First-principles data

Q: What does RPBE//rev-vdW-DF2 give for the reaction C2H2* → 2 CH* on Rh(100)?
A: The barrier height from the adsorbed reactant to the transition state is 1.25 eV and the transition-state energy relative to the gas-phase reactant is -1.31 eV.

Task: estimate the optB88-vdW//rev-vdW-DF2 result for the reaction MoO2(acac)2* → MoO2(CH3C(O)CC(CH3)O)(acac)* + H* on Mo(110) precovered with 9.1 NH per nm² (1.75 nm² cell, acac: acetylacetonate) (remark: the same calculation in rev-vdW-DF2 missed its lab check on clean surfaces' barriers; the layer rearranges into a higher form than its reference, and a lower one may exist; the layer has a lower arrangement that the search missed).
Answer: barrier height from the adsorbed reactant to the transition state 0.90 eV

Task: estimate the RPBE//rev-vdW-DF2 result for the decomposition of surface-bound HCOOH to surface-bound COOH and H on Ru(0001) with 5.9 coadsorbed CH₃ per nm² (1.02 nm² of surface per periodic cell).
Answer: barrier height from the adsorbed reactant to the transition state 0.73 eV, reverse barrier referenced to the products adsorbed separately 1.45 eV and coverage-induced shift of the transition-state energy from its clean-surface value, both relative to the gas phase 0.40 eV

Q: What does rev-vdW-DF2 give for the reaction Ir(C2H4)2(acac)* → Ir(C2H4)(acac)* + C2H4* on Ir(111) precovered with 5.0 C2H5 per nm² (1.61 nm² cell, acac: acetylacetonate) (remark: this method missed its lab check on clean surfaces' barriers; DFT didn't follow the whole path)?
A: The barrier height from the adsorbed reactant to the transition state is 1.98 eV.

Task: estimate the optB88-vdW//rev-vdW-DF2 result for the reaction Si2H6* → 2 SiH3* on Ni/Si-terminated NiSi(010) (axes b < a < c) (remark: the same calculation in rev-vdW-DF2 missed its lab check; an adsorbate has partly split).
Answer: barrier height from the adsorbed reactant to the transition state 0.41 eV